Calculated properties

Q: What does r2SCAN give for monoclinic Pd$_{8}$AuGe$_{2}$ (C2/m, #12)?
A: The a is 14.17 angstrom, the b-axis lattice constant is 3.999 angstrom, the cell parameter along the c axis is 6.441 angstrom, the D$_{calc}$ is 11.75 g/cm³, the mean nearest-neighbour distance is 2.502 angstrom and the lattice angle β of the conventional cell is 112.4 °.